Calculations on HfSiC$_{2}$ (space group #26) with HSE06 hybrid DFT yield a calculated band-gap energy of 1.0 eV.

With DD-r2SCANH, we obtain for LiCaAs (space group P4/nmm) a calculated min. direct gap of 2.265 eV.

With DFT (PBEsol), we obtain for HfAl (space group Cmcm) (on the lattice of HfNi) an average DOS within approximately ±0.2 eV of the Fermi level of 0.550 states/eV per atom and a mean Fermi velocity ⟨v$_{F}$⟩ of 4.912 10⁵ m/s.

With optPBE-vdW, we obtain for InSn (space group P4/mmm) (remark: doubtful) a mean Fermi velocity ⟨v$_{F}$⟩ of 9.729 10⁵ m/s.

Calculations on Zn$_{3}$AgLa$_{2}$ (space group #187) with DFT (PBEsol) yield an average DOS within approximately ±0.2 eV of the Fermi level of 0.812 states/eV per atom, a ħω_p (directional average) of 3.954 eV, an unscreened plasma energy in the basal plane of 3.926 eV, a bulk resistivity × MFP, directional mean of 14.03 10⁻¹⁶ Ω m² and a product of resistivity and electron mean free path in the ab plane of 14.69 10⁻¹⁶ Ω m².

With rSCAN, we obtain for Al$_{2}$GaP$_{2}$As (space group #119) (+3% uniaxial strain parallel to [110]) a V/N of 22 Å³/atom.

With r2SCAN meta-GGA, we obtain for ZnZr3Ti2 (space group P4/mmm) an average DOS within approximately ±0.2 eV of the Fermi level of 1.326 states/eV per atom, a ħω_p (directional average) of 3.707 eV, an unscreened plasma energy in the basal plane of 4.080 eV, an intraband plasma frequency ω$_{p}$ (E ∥ c) of 2.816 eV, a bulk resistivity × MFP, directional mean of 10.41 10⁻¹⁶ Ω m² and a product of resistivity and electron mean free path in the ab plane of 8.625 10⁻¹⁶ Ω m².

Calculations on KRbCs$_{2}$S$_{2}$ (space group #115) with SCAN+rVV10 yield an E$_{f}$ of -1.2 eV atom⁻¹.

With rVV10, we obtain for HgTi$_{2}$Cl$_{4}$ (space group #12) (remark: doubtful: the gap is so narrow that the bands may be inverted) an orientationally averaged effective hole mass (harmonic average) of 1.381 m_0.

Calculations on GaNbTaB (space group #8) with MS-PBEl yield a V/N of 15 Å³/atom.

With MS2, we obtain for AgCaSiGe$_{2}$ (space group #107) (remark: doubtful: it includes the strain energy of another functional's geometry) an E$_{f}$ of -0.2 eV atom⁻¹.

Calculations on rocksalt gallium telluride ([001], [110] shear strain component = +6.75%) with rSCAN yield an average DOS within approximately ±0.2 eV of the Fermi level of 0.408 states/eV per atom, a mean Fermi velocity ⟨v$_{F}$⟩ of 10.81 10⁵ m/s and a shearing stress of 1.871 GPa.

Calculations on GeSi4C5 (space group I-4m2) (on the lattice of SnSi4C5) with HSE06 hybrid DFT yield a calculated band-gap energy of 2.2 eV.

With PET-OMAD-S (machine-learned potential), we obtain for ZrGeC2 (space group P3m1) a lowest zone-center optical phonon frequency (negative if imaginary) of 106.3 cm-1.

With DFT (PBEsol), we obtain for KCsS (space group #166) (remark: without LO-TO splitting) a top zone-centre optical mode of 179 cm-1.

With SCAN, we obtain for RuW$_{3}$ (space group #221) a calculated band-gap energy of 0.0 eV.